Computed values

Crystal  Symmetry  System  Functional  Remark  Result
bare GaN(10-10)  -  surface Ga atom (bonded to 3 N, and to I of the adsorbate; 0.2 Å below the adsorbate-free surface's top heavy atom; one of 2 alike) beside intact adsorbed SiH2I2, coverage 1.01 per nm²  HSE06 ΔSCF on r2SCAN+rVV10 geometries  its lab check passed, but had no case like this; at best metastable, as a reacted form is lower  ΔE_B(Ga 2p3/2) relative to the substrate line 0.60 eV
Si-for-C substitution in the near-interface region of the Al2O3/4H-SiC(0001) stack  -  5.8 Å into the 4H-SiC from interface 2, the C face, (000-1), of 4H-SiC against Al2O3, at a site bonded to 4 Si  TASK  one site in one model; one charge is only metastable; the same calculation in HSE06 missed its lab check  thermodynamic transition level ε(+2/+1) relative to the 4H-SiC valence band maximum -0.41 eV
amorphous gallium-zinc oxide (1:1 Ga:Zn)  -  O atom (bonded to 2 Ga and 2 Zn; 3.89 Å from the defect) at interstitial H (charge -1; as a hydroxyl; nearest metals Ga at 2.4 Å, Ga at 2.6 Å, Zn at 2.7 Å, Ga at 2.8 Å and Ga at 2.8 Å)  HSE06 on r2SCAN geometries  such values missed their lab check; a learned potential made the glass; metals trap two of the electrons  oxygen-17 quadrupolar coupling C_Q 3.27 MHz
Ru  P6_3/mmc  Ir randomly substituted for Ru, 6.2 per 100 lattice sites  LDA on PBEsol geometries  -  N(E_F) 0.91 states/(eV atom)
ordered Hf0.5Zr0.5O2  Pc  defect pair of a La-on-Zr substitution and an O monovacancy (La(Zr)–V(O)), on the O site with 1 Hf + 2 Zr neighbours at a mean 2.11 Å, net spin 1 μB at charge 0 and 0 μB at charge -1  r²SCAN  such energies were too low in their lab check  optical ionization energy (vertical) for electron detrapping from charge -1 1.44 eV
the aqueous equilibrium [Pb(CH2N5)(H2O)4]⁺ ⇌ [Pb(CH2N5)(OH)(H2O)3] + H⁺  -  ligand, in any protonation state: 5-aminotetrazolate  ωB97M-V/SMD//B3LYP-D4 with 12 explicit outer waters plus a DLPNO-CCSD(T) correction found without them  the same calculation in ωB97M-V/SMD missed its lab check; the method's mean absolute error on like measurements is 1.9 log units  pK_a at 25 °C 6.8
amorphous SiO_x (x = 1.5) in a supercell of composition Si44O66  -  reaction Si-Si + HCl → Si-Cl + H-Si of one molecule with one Si-Si bond, at one 2.3 Å bond picked for a low transition state, with the attacked Si bonded to 2 O and 2 Si, and the leaving Si to 3 O and 1 Si at angles of 107°, 108° and 116° to the bond  PBE0-D3(BJ) on r2SCAN+rVV10 geometries  the same calculation in r2SCAN+rVV10 missed its lab check on reaction energies; the glass is a bond-switching model  ΔE_rxn (vs. free molecule + empty glass, negative = favourable) -0.12 eV
(110) surface of RuAl with 4.0 terrace F per nm²  -  etch step *RuF3 + *F → RuF4(g) (the Ru is an adatom, and takes F from the terrace), 1.00 nm² cell  RPBE//r2SCAN+rVV10  not checked against measurements; a structure isn't fully relaxed; its electronic state is in doubt; r2SCAN+rVV10's magnetism here may be an artefact  ΔE_r to the lowest-energy adsorbed product found 0.09 eV
Ti diffusion along the coincidence interface of Mo(110) with Ta-terminated WC-type TaN(0001)  -  matched at 15:14 surface cells, rotated by 0.4°, TaN strained by 1.4% and -0.7%  RPBE  the same calculation in r2SCAN missed its lab check; an idealized interface  migration barrier of the Ti_Mo–V_Mo complex in the [-111] direction 1.73 eV; migration barrier of the Ti_Mo–V_Mo complex in the [1-12] direction 1.38 eV
bare InP(110)  -  Sn atom (in C6H18N3Sn; bonded to 3 N) of reacted Sn(NMe2)4 (split into C6H18N3Sn (on In) and C2H6N (on P)), coverage 0.68 per nm²  PBEsol ΔSCF on r2SCAN+rVV10 geometries  its lab check passed, but had no case like this; its calibration, in a metal, may not carry over; other products may be lower  Sn 3d5/2 binding energy (referenced to the vacuum level of the adsorbate-free surface, calibrated to one measured line) 490.39 eV
Br-exchanged Ge(110):H (one H per top Ge atom) with 4.4 H per nm² converted to Br  -  removal of one surface atom as GeBr4(g), 1.36 nm² cell  rev-vdW-DF2//r2SCAN+rVV10  not checked against measurements; an upper bound  E_rem, lowest value among the sites found, any ligands sourced from the surface 4.54 eV
amorphous In-Zn oxide (In:Zn = 1:2)  -  O atom (neighbours Zn at 2.00 Å (which has 4 O), In at 2.12 Å (5 O), In at 2.17 Å (5 O), In at 2.42 Å (6 O); 2.68 Å from the defect) at an O vacancy (charge +2; the missing O was bonded to 2 In and 2 Zn; nearest metals Zn at 2.2 Å, Zn at 2.7 Å, In at 2.8 Å, In at 3.0 Å and Zn at 3.1 Å)  LAK on r2SCAN geometries  such values missed their lab check; a learned potential made the glass; the sign means little, as η is near 1  oxygen-17 quadrupolar coupling C_Q -2.66 MHz; asymmetry η_Q of the quadrupole coupling tensor 0.92
3C-SiC  F-43m  defect pair of a B-on-Si substitution and a C antisite on the Si site (B(Si)–C(Si)), 3C polytype, charge 0, spin 1/2, about Cs symmetry, nucleus: C with 1 B at 1.64 Å and 3 Si at 1.90 to 1.91 Å, 3.18 Å from the atom with the most spin, mean of 2 alike  r2SCAN on HSE06 geometries  -  ∫(ρ↑ − ρ↓) dV over the atom's Voronoi cell 0.026 electrons
zinc-blende GaAs  F-43m  Sn on Ga's site next to a vacancy of Ga, charge 0, spin 1, about Cs symmetry, nucleus: As with 3 Ga at 2.44 to 2.46 Å, with the most spin  PBEsol on HSE06 geometries  probably depends on the cell's size  ∫(ρ↑ − ρ↓) dV over the atom's Voronoi cell 0.258 electrons
MoH2(EtCp)2 adsorbed on Mo(110) precovered with 9.1 O per nm²  -  1.75 nm² cell  rev-vdW-DF2  an adsorbate's ring lies on the surface, and has nearly left its metal  net adsorbate charge (Bader partitioning of the electron density) -1.07 e; ΔΦ_ads -1.03 eV; ω_max of the adsorbate (harmonic) 3144 cm⁻¹
Ru2Al3  I4/mmm  Co on Al's site, the lowest of the inequivalent sites  PBEsol on r2SCAN geometries  not checked against measurements  Co impurity formation energy, referenced to bulk Co and bulk Al 1.94 eV
(10-10) face of beta-Si3N4 carrying 4.5 NH2 sites and 4.5 NH sites per nm²  -  band of the antisymmetric N-H stretch of weakly hydrogen-bonded NH2 bonded to Si (one mode per cell) at the reacting site after the step N-H* + HfCl4 → N-HfCl3* + HCl, 1.3 nm² cell  r2SCAN+rVV10  such values missed their lab check in r2SCAN+rVV10; the product may have lower forms  harmonic frequency 3507 cm⁻¹; ν̃_harm with H replaced by ²H 2581 cm⁻¹
N dangling bond (two Si back-bonds) carrying added F in the interface region of Si3N4 on polar GaN  -  2.7 Å into the amorphous Si3N4 from interface 1, the Ga face, (0001), of GaN against Si3N4  HSE06  one site in one model; a lower structure may be missing; the passivant doesn't stay bonded at the defect; the defect moves or rebonds away from this site; this method missed its lab check  defect transition level (0/-1) above E_V of GaN 1.10 eV; defect transition level (-1/-2) above E_V of GaN 1.91 eV
acid dissociation [Ru(C2H3O2)2(H2O)4]⁺ ⇌ [Ru(C2H3O2)2(OH)(H2O)3] + H⁺ in water  -  ligand, in any protonation state: acetate  ωB97M-V/SMD//B3LYP-D4 with 12 explicit outer waters  this method missed its lab check; the method's mean absolute error on like measurements is 1.6 log units  pK_a at 25 °C 3.4; standard-state reaction Gibbs free energy (25 °C) 19.5 kJ/mol
ordered AlSb0.75As0.25  P-43m  Co interstitial (Co(i)), an ordered alloy, with the pure elements as reservoirs  HSE06  a lower state may be missing; a hybrid suits this metal reservoir poorly; not checked against measurements  midgap formation energy 0.53 eV; q minimizing the formation energy E_f(q) at E_F = E_g/2 above the VBM 1 e; formation energy at the VBM for charge state +1 -0.19 eV; formation energy at the VBM for charge state 0 1.18 eV
solid Pd(C8H11O2)2 (C8H11O2 has SMILES CC(=O)C1=C([O-])CCCC1)  -  molecular crystal, space group Pbca, 4 formula units per primitive cell  rev-vdW-DF2  -  lowest optical phonon frequency at q = 0 32 cm⁻¹
NbAl3  I4/mmm  He interstitial (He(i)), most stable site, He next to 5 Al, He taken from He gas  RPBE on rescaled r2SCAN geometries  not checked against measurements  solution energy without ZPE correction 3.82 eV; solution energy with zero-point vibrational energy (ZPVE) evaluated at the r2SCAN level 3.93 eV
bare bixbyite In2O3(111) surface  -  reaction InCl3(THF)* + THF(g) → InCl3(THF)2* at a top In atom (originally bonded to 5 O), 1.78 nm² cell  ωB97M-V//r2SCAN+rVV10  not checked against measurements; a state may be metastable  energy change on ligand uptake -0.94 eV
step Rh(acac)3* → Rh(acac)2* + acac* on the (111) face of rhodium precovered by 1.3 acetylacetonate adsorbates per nm²  -  1.57 nm² cell, acac: acetylacetonate  harmonic transition-state theory on RPBE//rev-vdW-DF2  DFT didn't follow the whole path; may be too fast, as any rise to the separated fragments isn't counted; further bonds break past the saddle; the reactant is unbound in this method, so this means little  log₁₀ of the forward rate constant k_f (s⁻¹) at 200 °C -1.0; log₁₀ of the forward rate constant k_f (s⁻¹) at 300 °C 1.7; log₁₀ of the forward rate constant k_f (s⁻¹) at 400 °C 3.6